DFT results

a mean-field microkinetic model on optB88-vdW//rev-vdW-DF2 (worse than guessing on published processes) gives thermal ALD of Mo on Mo(110) using Mo(CH2CHCHCH2)3 and (CH3)3CNH2 (doses: 10 Pa for 2 s then 100 Pa for 10 s, with 5 s purges) (remark: this model missed its lab check; the precursor already loosens a ligand as it lands; the model has no sink for the precursor's carbon, so any that stays limits growth; no growth of Mo, with solid MoC favoured; that may be false, as this functional puts deposition too far uphill) a net Mo growth per cycle (100 °C) of 0.00 atoms/nm².